Simulation summary

Task: estimate the DFT (r2SCAN) result for a (010)-oriented film of WNbSi4 (about 12 Å thick ({001} on the underlying tetragonal axes)).
Answer: work function φ 4.37 eV

Task: estimate the DFT (r2SCAN) result for a NiCoGeSi(1 0 0) slab (P21) (13.7 Å film).
Answer: work function φ 4.81 eV

Task: estimate the DFT (LDA) result for Cl on the Se site in a sheet of ordered W0.5Mo0.5SSe (under +2.25% of biaxial strain in its plane, 25% Cl) (remark: doubtful).
Answer: work function φ 4.32 eV

Task: estimate the SCAN result for a MoTiN(1 1 0) slab (I41md) (4.4 Å film).
Answer: work function φ 3.65 eV

Task: estimate the PW91 result for a PdTiSi2(0 1 0) slab (P21/m) (7.0 Å film).
Answer: work function φ 4.35 eV

Q: What does DFT (r2SCAN) give for the (100) surface of RuIr5 (C2/m) (8.8 Å film)?
A: The work function φ is 5.45 eV.

Q: What does rev-vdW-DF2 give for a (110)-oriented film of CdAg2Li (about 9 Å thick, with Zn for the outermost Cd)?
A: The work function φ is 3.87 eV.

Task: estimate the DFT (r2SCAN) result for the (001) surface of rock-salt HfN (Fm-3m) (9.1 Å film).
Answer: work function φ 2.28 eV
When HfN (Fm-3m) is measured, the work function is 3.7 eV.

Q: What does PBE+rVV10L give for the (11-20) surface of FeNiTe2 (P-3m1) (5.8 Å film) (remark: doubtful)?
A: The work function φ is 4.61 eV.

Task: estimate the DFT (PBE) result for a Zr2HfN3(10-10) slab (P-3m1) (8.3 Å film).
Answer: work function φ 3.79 eV

Task: estimate the DFT (r2SCAN) result for a (010)-oriented film of TiTaSi2 (about 10 Å thick (on the ordered crystal's own axes)).
Answer: work function φ 4.19 eV

Task: estimate the DFT (PBE) result for an ordered CuHg0.5Zn0.5(1 1 0) slab (Pmmm) (6.4 Å film).
Answer: work function φ 4.62 eV

Task: estimate the DFT (PBEsol) result for an In3Lu(1 1 1) slab (Pm-3m) (10.4 Å film).
Answer: work function φ 4.10 eV

Task: estimate the WC result for a NbTaHfC3(0 1 0) slab (Imm2) (4.5 Å film).
Answer: work function φ 3.21 eV

Task: estimate the DFT (r2SCAN) result for the (110) surface of W4Mo (C2/m) (8.5 Å film).
Answer: work function φ 4.42 eV

Q: What does DFT (PBEsol) give for an Al2NiRu(1 1 0) slab (P4/mmm) (6.3 Å film)?
A: The work function φ is 4.87 eV.